We ran transition-state theory on r²SCAN+rVV10 on the reaction Ta-N + NH3 → Ta-NH2 + H-N of one molecule with one Ta-N bond in Ta$_3$N$_5$ with an amorphous structure (reaction at one typical 2.04 Å bond, where the attacked Ta has 6 N ligands and the departing N binds 4 Ta at 99°, 112° and 127° to that bond) (remark: not checked against measurements; a learned potential made the glass; other bonds change too; the search is unsure in glasses with a metal; includes the molecule's move from another atom, where it may react more easily; the attacked bond doesn't fully break; no tunnelling or back reaction) and found that its log10(k/s⁻¹) at 400 °C, with the molecule already next to the bond is -11.4 and its log10(k/s⁻¹) at 900 °C, with the molecule already next to the bond is -0.8. We ran HSE06 on yttrium on the hafnium site complexed with an oxygen monovacancy in m-HfO$_2$ (charge-state-specific ground-state geometry) (remark: not checked against measurements) and found that its relaxation volume of the defect with charge +1, electron chemical potential at the VBM is 4.9 Å3, its defect relaxation volume in charge state +1 at E$_F$ = E$_{CBM}$ is 5.0 Å3, its sensitivity of the defect formation energy to biaxial tensile strain in the (001) plane, charge state +1, electron chemical potential at the VBM is -58 meV/% and its ∂E$_{form}$/∂ε for [100] uniaxial loading with free lateral relaxation, tensile strain positive, charge +1, Fermi energy at the VBM is -4 meV/%.